Calculated properties

Q: What does B2GP-PLYP-D3(BJ)//ωB97X-D3(BJ) give for the gas-phase dissociative ionization e⁻ + MoCl4(OiPr) → MoCl4 + OiPr⁺ (rearranged) + 2 e⁻ (remark: not checked against measurements)?
A: The reaction threshold energy from thermochemistry at 0 K is 8.32 eV.